Computed values

At the PBEsol level, the (010) surface of Cu2GeSe2Te (Imm2) (11.9 Å film) shows a density of states within about 0.2 eV of the Fermi level of 0.060 states/eV per atom.

According to r2SCAN, the (001) surface of Ta3W2C5 (Immm) (15.5 Å film) has a density of states within about 0.2 eV of the Fermi level of 0.356 states/eV per atom.

According to WC, the Cu<sub>2</sub>AlTeSe<sub>2</sub> (110) surface (#36) (11.9 Å slab) has a density of states within about 0.2 eV of the Fermi level of 0.624 states/eV per atom.

According to WC, the Nb<sub>6</sub>Mo<sub>5</sub>Ru (001) surface (#71) (20.3 Å slab) has a density of states within about 0.2 eV of the Fermi level of 0.721 states/eV per atom.

According to LDA, the strontium cobalt tungstate (100) surface (#87) (11.0 Å slab) (remark: not the ground state) has a density of states within about 0.2 eV of the Fermi level of 0.474 states/eV per atom, a spin polarisation near the Fermi level of -99.91 % and a largest spin moment on one atom of 2.491 μB.

At the PBEsol level, the ScPt<sub>2</sub>Si (110) surface (#63) (10.3 Å slab) shows a density of states within about 0.2 eV of the Fermi level of 0.391 states/eV per atom.

At the r2SCAN level, the (001) surface of Ir8Pd (I4/mmm) (3.8 Å film) shows a density of states within about 0.2 eV of the Fermi level of 1.824 states/eV per atom.

At the r2SCAN level, HfZr3VN5 (I4mm) (remark: not the ground state) shows a density of states within about 0.2 eV of the Fermi level of 0.326 states/eV per atom, a spin polarisation near the Fermi level of 19.67 % and a largest spin moment on one atom of 1.979 μB.

At the r2SCAN level, the BaAu<sub>2</sub>AgGa (100) surface (#119) (8.9 Å slab) (remark: doubtful) shows a density of states within about 0.2 eV of the Fermi level of 0.419 states/eV per atom.

At the vdW-DF3-opt2 level, the Ag<sub>2</sub>CuAl (110) surface (#99) (8.5 Å slab) (remark: doubtful) shows a density of states within about 0.2 eV of the Fermi level of 0.366 states/eV per atom.

At the HSE06 level, the RuSn<sub>2</sub> (100) surface (#140) (15.9 Å slab) shows a density of states within about 0.2 eV of the Fermi level of 0.519 states/eV per atom.

According to r2SCAN+D3(BJ)-ATM, the ordered Ta<sub>0.2</sub>Nb<sub>0.8</sub> (001) surface (#87) (6.5 Å slab) has a density of states within about 0.2 eV of the Fermi level of 1.432 states/eV per atom.

At the r2SCAN level, the TaWMo<sub>4</sub>Al<sub>2</sub> (11-20) surface (#166) (8.9 Å slab) shows a density of states within about 0.2 eV of the Fermi level of 0.961 states/eV per atom.

According to EV93, the PdCuIn<sub>4</sub> (100) surface (#97) (6.6 Å slab) (remark: doubtful) has a density of states within about 0.2 eV of the Fermi level of 0.444 states/eV per atom.

At the r2SCAN level, the AuPb<sub>3</sub> (110) surface (#121) (8.5 Å slab) (remark: doubtful) shows a density of states within about 0.2 eV of the Fermi level of 0.554 states/eV per atom.

According to r2SCAN+SOC, Mg<sub>2</sub>Ag<sub>2</sub>In (#127) (remark: doubtful) has a density of states within about 0.2 eV of the Fermi level of 0.221 states/eV per atom.

According to r2SCAN+SOC, Ca<sub>2</sub>Pd<sub>3</sub>Sb<sub>2</sub> (#12) has a density of states within about 0.2 eV of the Fermi level of 0.403 states/eV per atom.

According to LDA, the InGa<sub>2</sub>Sn (100) surface (#129) (9.8 Å slab) has a density of states within about 0.2 eV of the Fermi level of 0.508 states/eV per atom.

According to HISS, the Au<sub>2</sub>Cu<sub>8</sub>Si (100) surface (#12) (12.7 Å slab) has a density of states within about 0.2 eV of the Fermi level of 0.238 states/eV per atom.

According to optB88-vdW, SrPdAl<sub>3</sub> (#107) has a density of states within about 0.2 eV of the Fermi level of 0.442 states/eV per atom.

According to r2SCAN, Mg<sub>2</sub>IrZn<sub>2</sub> (#15) has a density of states within about 0.2 eV of the Fermi level of 0.356 states/eV per atom.

At the TM level, the PtCu<sub>2</sub> (10-10) surface (#164) (6.9 Å slab) shows a density of states within about 0.2 eV of the Fermi level of 0.582 states/eV per atom.

At the PBEsol level, a (001)-cut slab of ScNiAl<sub>2</sub> (thickness of about 13 Å, with substitution of the outermost Al by Sn) (remark: doubtful: the average over energy may be far from the value at the Fermi level itself, and can even change the other way) shows a density of states within about 0.2 eV of the Fermi level of 0.747 states/eV per atom.

According to r2SCAN-L, the Ta<sub>2</sub>Al (101) surface (#140) (13.9 Å slab) has a density of states within about 0.2 eV of the Fermi level of 0.787 states/eV per atom.

According to HSE06, Ta<sub>5</sub>Mn<sub>4</sub>Rh (#123) has a density of states within about 0.2 eV of the Fermi level of 0.461 states/eV per atom.

According to LDA, the IrPtSi (110) surface (#216) (11.9 Å slab) has a density of states within about 0.2 eV of the Fermi level of 0.437 states/eV per atom.

At the PBEsol level, the dicopper tin trisulfide (010) surface (#44) (17.1 Å slab) shows a density of states within about 0.2 eV of the Fermi level of 0.044 states/eV per atom.

At the HSE06 level, a (110)-cut slab of Mg<sub>2</sub>YAg (thickness of about 7 Å, with substitution of the outermost Mg by In) shows a density of states within about 0.2 eV of the Fermi level of 0.445 states/eV per atom.

At the r2SCAN+SOC level, the Y<sub>2</sub>Sc<sub>2</sub>Ge<sub>2</sub>N (100) surface (#139) (10.6 Å slab) shows a density of states within about 0.2 eV of the Fermi level of 0.468 states/eV per atom.

According to PBEsol, Pd<sub>2</sub>Ni<sub>2</sub>Zn<sub>3</sub> (#166) has a density of states within about 0.2 eV of the Fermi level of 0.512 states/eV per atom, a shear modulus (Hill average) of 40.53 GPa, a Young's modulus (Hill average) of 112.8 GPa, an elastic constant C11 of 284.7 GPa, an elastic constant C12 of 133.6 GPa and an elastic constant C13 of 109.0 GPa.

According to HSE06, the ordered Hf<sub>0.5</sub>Zr<sub>0.5</sub>As<sub>0.5</sub>P<sub>0.5</sub> (11-20) surface (#187) (7.4 Å slab) has a density of states within about 0.2 eV of the Fermi level of 0.439 states/eV per atom.

At the r2SCAN+rVV10 level, the CoNiSn<sub>4</sub> (11-20) surface (#166) (6.5 Å slab) (remark: doubtful) shows a density of states within about 0.2 eV of the Fermi level of 0.689 states/eV per atom.